As on the Cd site (As(Cd)) in stannite Cu2CdSiTe4 (1 of 4 replaced) was studied in GGA-PBEsol (remark: doubtful), where its net spin moment of the cell equals 0.087 μB and its largest spin moment on one atom equals 0.025 μB.
Within DFT-LDA, substitutional Al (Al(Fe)) in α-iron (1 of 32 replaced) is found to have a density of states within about 0.4 eV of the Fermi level of 1.008 states/eV per atom, a spin polarisation near the Fermi level of 25.81 %, a net spin moment of the cell of 62.86 μB and a largest spin moment on one atom of 2.079 μB.